Calculated properties

## O vacancy near the interface of nitrided SiO2 on 4H-SiC(11-20), site in the amorphous SiO2 film, 5.3 Å off interface 1, CN = 2 (Si)
r2SCAN results
remark: one site in one model; shallow levels aren't counted
stable charge across the gap of 4H-SiC: 0.00 e